Compound  Space group  System  lab value  Functional  Remark  Result
IrCoTi  Imma  -  -  vdW-DF2  doubtful: it includes the strain energy of another functional's geometry  E_mix (ref. TiCo2 and TiIr2, both Fd-3m) -61.67 meV atom⁻¹
Ag6NiF8  R-3  -  -  PBEsol+DMFT  -  maximum PM-phase persistent d-shell moment 1.919 μB; max. instantaneous d moment 1.940 μB
CeOBiS2  P4/nmm  (100) slab, 8.1 Å film  -  vdW-DF2  -  density of states N(E) averaged over approximately EF ± 0.2 eV 1.225 states/eV per atom; DOS spin polarization near EF 74.71 %; highest spin magnetic moment among all atomic sites 0.652 μB
Zr3Si5C8  P3m1  -  -  HSE06  -  calculated maximum bandgap in the neighbourhood of the Fermi energy 1.440 eV; calculated occupied-unoccupied gap 1.440 eV
Ir5Nb  P2/m  -  -  PBEsol  -  density of states N(E) averaged over approximately EF ± 0.4 eV 0.679 states/eV per atom; shear modulus (VRH average) 218.3 GPa; Young's modulus (Voigt–Reuss–Hill average) 543.2 GPa; Poisson's ratio (Voigt–Reuss–Hill average) 0.244; polycrystalline longitudinal sound velocity 5.653 km s⁻¹; transverse elastic wave velocity in the polycrystal 3.290 km s⁻¹
BaTi5O11  P21/c  neutral Ba vacancy, 68-atom cell  -  LAK  -  highest spin magnetic moment among all atomic sites 0.695 μB
Hf2PtSe4Te2  -  sheet  -  MS-B86bl  doubtful  CBM depth below vacuum 4.43 eV
Ti6CN3  P2_1/m  -  -  PBEsol  -  lowest q = 0 optical phonon frequency ν_opt (minus sign if imaginary) 152.2 cm^-1
Al6Cu3Ni2Pt  P4mm  -  -  OFR2  -  density of states N(E) averaged over approximately EF ± 0.4 eV 0.259 states/eV per atom
In3AsSb2  P1  neutral vacancy on the As sublattice, 36-atom cell  -  HSE06  doubtful: a label or description may not fit the structure that was computed  density of states N(E) averaged over approximately EF ± 0.4 eV 0.346 states/eV per atom
Sn2HfGeO8  Immm  -  -  SevenNet-0 (machine-learned potential)  -  ΔEf -2.11 eV atom⁻¹
Mo3W4  C2/m  -  -  MACE-MPA-0 (machine-learned potential)  -  lowest q = 0 optical phonon frequency ν_opt (minus sign if imaginary) 143.8 cm^-1
Ag2Cu3  R-3m  -  -  SCAN+rVV10  -  calculated VBM–CBM gap 0.00 eV
Zn4SeTe3  Cm  -  -  DD-r²SCANH  -  calculated VBM–CBM gap 2.00 eV
Mn2TiS6  P-3m1  neutral Ti-on-Mn antisite defect, 36-atom cell  -  HISS  -  calculated occupied-unoccupied gap 0.156 eV; net spin magnetisation per cell 21 μB; highest spin magnetic moment among all atomic sites 3.576 μB
Ga8Ni3Ca3  P-1  -  -  r²SCAN+rVV10  -  density of states N(E) averaged over approximately EF ± 0.4 eV 0.324 states/eV per atom
Ba6Ge2O  P21/c  Cl substituting for O, 1 in 4  -  r2SCAN  -  a-axis lattice constant 7.544 Å; unit-cell edge length b 8.620 Å; cell length c 13.35 Å; average bond length at the dopant site (6 nearest neighbors) 3.176 Å; change in average atomic volume 4.718 %
Ti4PdNi3  Cm  -  -  r2SCAN  doubtful: it includes the strain energy of another functional's geometry  ΔEf -0.39 eV atom⁻¹
CuNiZrSi2  I-4m2  Zr-site Nb, 1 in 5  -  r²SCAN+rVV10  -  substitutional energy 1.43 eV
Ni2CoMo  -  (001)-oriented film, about 8 Å thick ({0001} on the underlying hexagonal axes), with Ag for the outermost Co  -  BEEF-vdW  -  density of states N(E) averaged over approximately EF ± 0.2 eV 1.159 states/eV per atom
VCa2O4  Pbam  -  -  PET-OMat-S (machine-learned potential)  -  shear modulus (VRH average) 71.18 GPa; Young's modulus (Voigt–Reuss–Hill average) 180.2 GPa; Poisson's ratio (Voigt–Reuss–Hill average) 0.266; polycrystalline longitudinal sound velocity 7.717 km s⁻¹; transverse elastic wave velocity in the polycrystal 4.357 km s⁻¹; elastic-constant Debye temperature TD 624.3 K
α-nickel molybdate  -  -  formation enthalpy = -251.3 kcal/mol, or -1.816 eV/atom (298 K)  r²SCAN+rVV10  -  ΔEf -1.88 eV atom⁻¹
Au2Pd  R-3m  (11-20) slab, 8.5 Å film  -  BEEF-vdW  doubtful: it includes the strain energy of another functional's geometry  E_surf 1.14 J m⁻²
CuAu2Ta  P4/mmm  neutral Au-on-Ta antisite defect, 32-atom cell  -  LDA  -  density of states N(E) averaged over approximately EF ± 0.4 eV 0.545 states/eV per atom
CoLaC2  Amm2  (110) slab, 11.8 Å film  -  SevenNet-l3i5 (machine-learned potential)  -  E_surf 1.25 J m⁻²
Ti2AlC MAX phase  P63/mmc  Ca substituting for Ti, 1 in 16  -  vdW-DF-cx  -  density of states N(E) averaged over approximately EF ± 0.4 eV 0.494 states/eV per atom
hexagonal gadox  P-3m1  (10-11) slab, 8.9 Å film  -  r2SCAN  -  magnetization M 2.80 μB per atom
BiIn3SSeTe4  Cm  -  -  LDA  -  average volume per atom 27.8 Å3/atom
Y8GeAs3Te3  R-3m  neutral H interstitial, 30-atom cell, from the pure elements  -  HSE06  doubtful: it includes the strain energy of another functional's geometry  defect formation enthalpy ΔHf -0.54 eV
InCd2NaS4  Cm  -  -  r2SCAN  -  average volume per atom 25.9 Å3/atom
ZrSn2S4Se2  C2/m  -  -  r²SCAN+D3(BJ)  -  average volume per atom 24.2 Å3/atom
Cr4Mo3  I4/mmm  (110) slab, 8.4 Å film  -  r2SCAN  -  E_surf 3.06 J m⁻²